DFT results

[PBEsol] SnZn₂AuCa (I4mm, #107): softest optical mode frequency at q = 0 (negative if unstable) = 46.37 cm^-1, basal-plane resistivity due to electron-phonon scattering at 300 K = 20.65 uOhm cm, ρ_ph(300 K) along c = 15.71 uOhm cm, electron-phonon interaction constant lambda = 0.608, electronic mean free path at T = 300 K = 6.401 nm
[rVV10] TiSn₂S₃Se₃ (P3m1, #156), at 1 GPa: softest optical mode frequency at q = 0 (negative if unstable) = 23.80 cm^-1
[LDA] In₃MgO (Pm-3m, #221): softest optical mode frequency at q = 0 (negative if unstable) = -77.79 cm^-1
[PBEsol] Co₂CsP₂ (I4/mmm, #139): softest optical mode frequency at q = 0 (negative if unstable) = 75.58 cm^-1
[HSE06] Si₄C₃Ge (Pmm2, #25): softest optical mode frequency at q = 0 (negative if unstable) = 140.3 cm^-1
[r²SCAN] PbSn₂Ca₃Se₆ (C2/m, #12): softest optical mode frequency at q = 0 (negative if unstable) = -31.48 cm^-1
[vdW-DF3-opt2] 2H-Ge: softest optical mode frequency at q = 0 (negative if unstable) = 36.96 cm^-1
[PET-MAD-S 1.6 (machine-learned potential)] In₂B₅N₆P (R3m, #160): softest optical mode frequency at q = 0 (negative if unstable) = 49.31 cm^-1
[PET-OMAD-S (machine-learned potential)] ordered Rb₀.₅Na₀.₅ScS₂ (P-6m2, #187): softest optical mode frequency at q = 0 (negative if unstable) = 55.14 cm^-1
[PET-OMat-S (machine-learned potential)] ordered Sn₀.₆Si₀.₄ (R-3m, #166): softest optical mode frequency at q = 0 (negative if unstable) = 32.02 cm^-1
[MACE-MPA-0 (machine-learned potential)] GaFe₅ (Cmmm, #65): softest optical mode frequency at q = 0 (negative if unstable) = 108.6 cm^-1
[PET-OMat-S (machine-learned potential)] ordered Mg₀.₄Hg₀.₂Zn₀.₄S (R3m, #160), on the lattice of Mg2HgZn2Se5: softest optical mode frequency at q = 0 (negative if unstable) = 29.24 cm^-1
[r²SCAN] chalcopyrite ZnGeSb2 (I-42d), -1.5% biaxial strain in the (001) plane: softest optical mode frequency at q = 0 (negative if unstable) = 53.53 cm^-1
[SevenNet-0 (machine-learned potential)] NiCoTiHf (Amm2, #38): softest optical mode frequency at q = 0 (negative if unstable) = 80.79 cm^-1
[PBEsol] CuSc4C2S (P-6m2): softest optical mode frequency at q = 0 (negative if unstable) = 94.65 cm^-1
[Stillinger-Weber (force field)] ordered CdS₀.₂₅Se₀.₅Te₀.₂₅ (R3m, #160), +2% biaxial strain in the (10-10) plane: softest optical mode frequency at q = 0 (negative if unstable) = 43.82 cm^-1
[PET-OMat-S (machine-learned potential)] ZrHf₂N (Immm, #71): softest optical mode frequency at q = 0 (negative if unstable) = 108.4 cm^-1
[PET-OMAD-S+D3(BJ) (machine-learned potential)] In5GaSe3S3 (P3m1), +1.5% biaxial strain in the (0001) plane: softest optical mode frequency at q = 0 (negative if unstable) = 20.32 cm^-1
[r²SCAN] MgLa2 (Cmcm), +1% biaxial strain in the (001) plane, other dimensions held: softest optical mode frequency at q = 0 (negative if unstable) = 28.02 cm^-1
[PBEsol] AlNi₂Mg (P4/mmm, #123), +0.75% uniaxial strain along [110]: softest optical mode frequency at q = 0 (negative if unstable) = 170.5 cm^-1
[SevenNet-0 (machine-learned potential)] La2C (P4/mmm): softest optical mode frequency at q = 0 (negative if unstable) = 44.62 cm^-1
[r²SCAN] In₄AgAu (P4/mmm, #123): softest optical mode frequency at q = 0 (negative if unstable) = 52.44 cm^-1
[BEEF-vdW] NiPt2 (I4/mmm): softest optical mode frequency at q = 0 (negative if unstable) = 92.01 cm^-1
[PBEsol] open-framework Si (Si24) (Cmcm, #63), +0.8% uniaxial strain along [010]: softest optical mode frequency at q = 0 (negative if unstable) = 55.08 cm^-1
[PBEsol] ScRbTe₂ (R-3m, #166), -1% uniaxial strain along [1-100]: softest optical mode frequency at q = 0 (negative if unstable) = 67.20 cm^-1
[r2SCAN+D3(BJ)] As₂Se₃ (C2/m, #12), +1.5% uniaxial strain along [100]: softest optical mode frequency at q = 0 (negative if unstable) = 45.31 cm^-1
[r²SCAN] W₂TaB₆ (R-3m, #166), -1.5% uniaxial strain along [11-20], other dimensions held: softest optical mode frequency at q = 0 (negative if unstable) = 101.2 cm^-1
[PBEsol] AlNi₆Hf (P-6m2, #187): softest optical mode frequency at q = 0 (negative if unstable) = 102.4 cm^-1, basal-plane resistivity due to electron-phonon scattering at 300 K = 37.34 uOhm cm, ρ_ph(300 K) along c = 17.56 uOhm cm, electron-phonon interaction constant lambda = 0.186, electronic mean free path at T = 300 K = 9.956 nm
[r²SCAN] AgAlS2 (P3m1): softest optical mode frequency at q = 0 (negative if unstable) = 34.46 cm^-1, ⟨ε_∞⟩ = 6.811, static refractive index n(0) averaged over directions = 2.610, Δn (n_e − n_o) = 0.193 [expt.: AgAlS2 (chalcopyrite, I-42d): refractive index 2.3]
[r²SCAN] ordered InP₀.₆Sb₀.₄ (R3m, #160): softest optical mode frequency at q = 0 (negative if unstable) = 27.92 cm^-1
[vdW-DF3-opt1] AgCl (P6₃mc, #186): softest optical mode frequency at q = 0 (negative if unstable) = 25.37 cm^-1
[MACE-MPA-0 (machine-learned potential)] chalcostibite CuSbS₂, -2.4% uniaxial strain along [010]: softest optical mode frequency at q = 0 (negative if unstable) = 31.47 cm^-1